Compound, Space group, Case, Functional, Remark, Result
"NH2/H-terminated AlN(10-10) (one NH2 on each surface Al, one H on each surface N)", -, "band of the N-C stretch of CH2 bonded to C and N (mixed with the N-C stretch of CH3 bonded to N; 2 modes per cell) at the reacting site after the step N-H* + Hf(NEtMe)4 → N-Hf(NEtMe)3* + HNEtMe, A_cell = 0.9 nm²", r²SCAN+rVV10, the product may have lower forms, average length of the stretching bonds 1.453 Å
interstitial Re in amorphous W39Si23N38, -, "starting positions at the largest voids, after relaxation, mean over sites", DFT-r2SCAN, a learned potential made the glass, "atoms-in-molecules (AIM) charge on Re in its relaxed site 0.28 e; Re Bader volume at the local minimum 17.1 Å^3; local moment on the Re atom at its resting site 0 μB; d_min(Re–X) at rest, X = any neighbouring atom 2.05 Å"
dissociation of adsorbed CH3CH2CH2C into adsorbed CH3CH2CHC and H on Mo/Si-terminated tetragonal MoSi2(110), -, -, r²SCAN+rVV10//rev-vdW-DF2, not checked against measurements, Δ_rE for separately adsorbed species 0.60 eV
α-phase Ga2O3 (space group R-3c) with 3.12% of the Ga atoms replaced by W (1.3×10²¹ cm⁻³), -, "periodic array of neutral dopants, at the undoped r2SCAN lattice, site symmetry 3", DFT-r2SCAN, not checked against measurements, mean lattice strain Δa/a on cell relaxation 0.311 %; lattice strain parallel to c on releasing the cell constraint 0.227 %; lattice strain perpendicular to the c axis upon cell relaxation 0.353 %; doping-induced linear strain coefficient β (ε = βN) 2.40 Å^3; calculated band gap change due to dopant-induced lattice strain alone -0.106 eV
the reaction SiH3N(C(CH3)(NCH(CH3)2))(CH(CH3)2)* → iPr-amd* + SiH3* on Ni/Si-terminated NiSi(010) (axes b < a < c), -, "iPr-amd: N,N'-diisopropylacetamidinate", harmonic transition-state theory on r²SCAN+rVV10//rev-vdW-DF2, "the same calculation in rev-vdW-DF2 missed its lab check on barriers; a pose with a barely broken bond is lower; the surface itself rearranges; the barrier may be too low, as DFT didn't follow the whole path", base-10 logarithm of the per-site reverse rate constant in s⁻¹ at 300 °C and unit coverages -1.8
"ZrO2(-111) (monoclinic, fluorinated surface, 18.0 F/nm²)", -, "reaction Zr* + 4 F* + 4 SiCl4(g) → Zr vacancy + ZrCl4(g) + 4 SiFCl3(g) at a top Zr atom (originally bonded to 6 F; already out on the surface, 6.4 Å from its lattice site), rebuilt surface structure, A_cell = 1.33 nm²", HSE06-D3(BJ)//r²SCAN+rVV10, "r2SCAN+rVV10 missed its lab check on which materials etch; the surface has many rebuilt forms, and lower ones may exist; the surface is metastable, as it has a lower form", overall ΔE per removed atom 1.28 eV
amorphous InZnO_x (In/Zn = 1/5), -, "Zn atom (bonded to 4 O; 3.74 Å from the defect) at interstitial H (charge +1; as a hydroxyl; nearest metals Zn at 2.3 Å, Zn at 2.4 Å, Zn at 2.5 Å, Zn at 2.6 Å and Zn at 3.1 Å)", LAK on r²SCAN geometries, such values missed their lab check; a learned potential made the glass, ⁶⁷Zn C_Q 15.8 MHz
amorphous InGaO_x (In/Ga = 1/2), -, "In atom (bonded to 6 O at 2.08 to 2.48 Å), pristine, quenched model 4", r²SCAN with semicore states, "such values missed their lab check, which had only other elements; a learned potential made the glass", C_Q(¹¹⁵In) 203 MHz
gaseous NbCl5(PMe3)⁺, -, "doublet, cation of: pentachloro(trimethylphosphine)niobium", ωB97X-D3(BJ), -, widest angle at niobium between Nb–Cl and Nb–P bonds 167 deg
Si(100)-(2×1):Cl with Cl–Si–Si–Cl dimers, -, "C atom (in C4H11O3P; bonded to 3 H and C) of reacted BuPO3H2 (bonded to the surface, from which Cl came loose), adsorption density 0.42 nm⁻²", r²SCAN+rVV10, other products may be lower, bonded C–H distance 1.09 Å; internuclear distance of the carbon-carbon bond 1.52 Å; height above the topmost non-hydrogen atom of the adsorbate-free surface 3.4 Å
an O vacancy with added H near the interface of SiO2 on the polar faces of GaN, -, "1.4 Å into the amorphous SiO2 from interface 2, the N face, (000-1), of GaN against SiO2", DFT-HSE06, one site in one model; the passivant doesn't stay bonded at the defect, "net spin magnetic moment in charge state +1 0.00 μB; shortest bond length of the H atom, to N, charge state +1 1.015 Å; IAO charge of the H atom, charge state +1 0.30 e"
gaseous InH3(AsH3)⁻, -, "doublet, rearranged, anion of: (arsine)trihydridoindium", ωB97X-D3(BJ), -, stockholder (Hirshfeld) charge on In 0.06 e; Hirshfeld ρ_s(In) 0.17
Sn on the Ti site at the (113) twin boundary in C54 TiSi2, -, "Γ = 1/0.72 atoms/nm², orthorhombic axes labelled so that a < b < c", DFT-PBEsol, not checked against measurements; the fracture surfaces are metastable, "free-surface minus interface segregation energy per solute atom (Rice-Wang, negative = embrittling), with the solute at its as-cleaved surface site -1.79 eV"
short-circuited IrO2(110)/P4mm-BaTiO3(001)/IrO2(110) heterostructure with O-terminated IrO2 at both interfaces, -, "11 cation planes thick, ending in BaO, rutile IrO2 strained to fit the film, single domain, polarity named as it started", r²SCAN+rVV10, not checked against measurements, mean bulk cation–anion polar displacement along the out-of-plane direction 0.14 Å
2H-WSe2 (space group P63/mmc) with Zr replacing 4.17% of the W atoms (6.7×10²⁰ cm⁻³), -, "bulk layered host at its undoped r2SCAN+rVV10 lattice constants, regularly spaced neutral dopants, without spin-orbit effects", r²SCAN on r²SCAN+rVV10 geometries, the same calculation in HSE06 missed its lab check, calculated energy gap change of the dopant-free host with an equal number of holes in a homogeneous neutralizing background 0.013 eV
α-cristobalite SiO2(101) slab bearing 4.9 single silanols (≡Si-OH) per square nanometer of surface, -, "band of the rock of CH3 bonded to C (mixed with the C-C stretch of CH3 bonded to C; rock of CH2 bonded to C and N; the 2nd highest in wavenumber of 7 such; 6 modes per cell) at the reacting site after the step O-H* + Hf(NEt2)4 → O-Hf(NEt2)3* + HNEt2, A_cell = 1.6 nm²", DFT-PBEsol, "not checked against measurements; the product may have lower forms; rough, from few k-points", total in-plane IR intensity per cell (both components added) 77 km/mol
Hf on Mo's site beside an adatom of H in free-standing monolayer 2H-MoTe2, -, -, r²SCAN+rVV10, the same atoms are lower as another defect; not checked against measurements, "formation energy when neutral (from hcp Hf, H2 gas and bcc Mo) -0.30 eV"
amorphous In2O3, -, "In atom (bonded to 6 O; 2.48 Å from the defect) at an O vacancy holding one H (charge +1; as H on metal; the missing O was bonded to 4 In; nearest metals In at 2.0 Å, In at 2.4 Å, In at 2.5 Å, In at 2.6 Å and In at 3.4 Å)", LAK on r²SCAN geometries, "such values missed their lab check, which had only other elements; a learned potential made the glass", C_Q(¹¹⁵In) 319 MHz
HfSiO4, I41/amd, "Sn on Hf's site, charge -1, spin 1/2, about D2d symmetry, nucleus: Hf with 8 O at 2.08 to 2.32 Å, 3.61 Å from the atom with the most spin, mean of 4 alike", r²SCAN on HSE06 geometries, this charge is never the stable one; the isotropic part lacks core polarization, Hf-177 isotropic HFCC -1.91 MHz; dipolar ¹⁷⁷Hf hyperfine coupling constant T (A∥ = a_iso + 2T) 0.04 MHz
formation of SiH2CH3* and H* from SiH3CH3* on the Co/Si-terminated CoSi(100) slab at an initial coverage of 13.7 Si* per nm², -, lateral cell area: 1.17 nm², r²SCAN+rVV10//rev-vdW-DF2, the same calculation in rev-vdW-DF2 missed its lab check on clean surfaces' barriers; the slab's lower magnetic state isn't used, E_a from the adsorbed reactant 0.59 eV; transition-state energy relative to the separately adsorbed products 1.67 eV; apparent activation energy relative to the gas-phase reactant 0.27 eV
GaN, -, "Mo_i center, charge +2, spin 1, about Cs symmetry, nucleus: Mo with 6 N at 2.08 to 2.43 Å and 5 Ga at 2.31 to 2.69 Å, part of the defect and with the most spin", PBEsol on HSE06 geometries, "transition-metal guests' couplings missed their lab check; the orbital term is left out, and may be large", ⁹⁵Mo Fermi contact coupling 51.9 MHz; anisotropic ⁹⁵Mo hyperfine constant b (A∥ = a + 2b) -10.9 MHz
amorphous InZnO_x (In/Zn = 1/1), -, "O atom (bonded to 1 In and 2 Zn at 1.94 to 2.04 Å), pristine, quenched model 7", LAK on r²SCAN geometries, such values missed their lab check; a learned potential made the glass, C_Q(¹⁷O) 4.46 MHz
amorphous In-Ga oxide (In:Ga = 1:5), -, "O atom (bonded to 1 In and 2 Ga; 3.34 Å from the defect) at interstitial H (charge +1; as a hydroxyl; nearest metals Ga at 2.3 Å, In at 2.6 Å, Ga at 2.7 Å, In at 2.9 Å and In at 2.9 Å)", DFT-r2SCAN, "not checked against measurements; a learned potential made the glass; without the cell's charged background, about 0.2 eV higher per unit of positive charge; with the core hole its sign may differ", "O 1s binding energy shift in the initial-state approximation, relative to the O mean in the pristine film 0.09 eV; initial-state O 1s core-level shift (CLS) from the same atom's binding energy in the pristine structure 0.10 eV"
V_O–S pair near the amorphous Al2O3/β-Ga2O3(-201) heterointerface, -, "a-Al2O3 side of interface 1, d = 1.1 Å", DFT-HSE06, one site in one model; this method missed its lab check, isotropic 33S hyperfine parameter at the most spin-polarized atom in charge state +1 43.4 MHz
"initially bare Mo(110), then modified (added N: 3.6 per nm²)", -, "recoil ejection of MoN from the surface, kick along the outward normal to the group MoN as a whole with ligands that it shared with its neighbours, which has 10 Mo-Mo and 2 N-Mo bonds to the surface and whose Mo lies 1.08 Å below the highest atom, 0.84 nm² cell at 0 K", r²SCAN+rVV10 on r²SCAN geometries, the same calculation in r2SCAN missed its lab check on differences between elements' cohesive energies, energy to remove a neutral MoN fragment to infinity without any relaxation 11.36 eV
alpha-Al2O3, "R-3c, #167", "Hf_Al-V_O complex, ground-state structure at each charge state q", DFT-HSE06, not checked against measurements, "relaxation volume for q = +1, E_F at the VBM 6.5 Å^3; relaxation volume of the defect with charge +1, electron chemical potential at the CBM 14.8 Å^3; linear strain dependence of the formation energy under in-plane biaxial tension on (001), defect charge +1, Fermi level pinned at the valence band edge -127 meV/%; strain sensitivity of the defect formation energy under [100] uniaxial tensile stress, signed minimum over orientations (q = +1, Fermi level at VBM) -48 meV/%; formation energy change per unit tensile strain under [100] uniaxial stress, highest value over orientations, q = +1, E_F at the valence band maximum -41 meV/%"
"CH4 adsorbed on hydroxylated MgO(111), with 13.1 bridging OH per nm²", -, "adsorbed without dissociation, 1.09/nm²", HSE06-D3//r²SCAN+rVV10, not checked against measurements, adsorption energy E_ads (negative = exothermic) -0.17 eV
AgLaP2S6 monolayer with the CuInP2S6 prototype structure, -, "relaxed from a polar starting point, downward polarization", DFT-r2SCAN, not checked against measurements, unit cell length a 6.447 Å; thickness from atomic positions (z_max − z_min) 3.36 Å; out-of-plane 2D polarisation (positive upwards) -1.7 pC/m; electrostatic potential difference (top vacuum minus bottom vacuum) -0.192 V
HF2⁻-mediated cleavage of the Si-O bond of Si(OH)3-OH in water, -, "2 added explicit waters, c(etchant) = 1 mol/L, along the associative path", ωB97M-V/C-PCM//B3LYP-D4, this method missed its lab check; the change with temperature is unreliable, decadic logarithm of the Eyring–Polanyi rate per bond in s⁻¹ at 80 °C with etchant at 1 mol dm⁻³ 4.9
Sn_5 on Ru(0001) with 1 ML of H in fcc hollows, -, no reaction with the surface, DFT-PBEsol, the same calculation in r2SCAN+rVV10 missed its lab check, energy change on going from the flat-lying to the heaped or upright form 1.57 eV
monoclinic HfO2, "P21/c, #14", "Ba_Hf-F_i complex, charge 0, spin 1/2, about C1 symmetry, nucleus: Hf with 7 O at 2.05 to 2.26 Å, 2.23 Å from the atom with the most spin", r²SCAN on HSE06 geometries, "a lower, rearranged state exists", Voronoi atomic spin population ρ -0.008 electrons
B at the Ir(111)/TaN(0001) coincidence interface with N-terminated WC-type TaN, -, "interfacial solute density of one atom per 1.02 nm², 16:13 surface cells in coincidence at 13.9°, TaN side strained by 2.7% and 2.7%", DFT-PBEsol, "not checked against measurements; an idealized interface, with no sites tried inside the TaN", energy change on moving the solute from an interstitial site in bulk Ir to the most stable segregation site -1.65 eV